CaZnAsH (R-3m), (11-20) surface, 6.1 Å film by hybrid DFT (HSE06) → conduction band minimum below the vacuum level 2.96 eV
MgPb4S4Se (110) surface (C2/m, No. 12), 11.6 Å slab by DFT (PBEsol) → conduction band minimum below the vacuum level 3.49 eV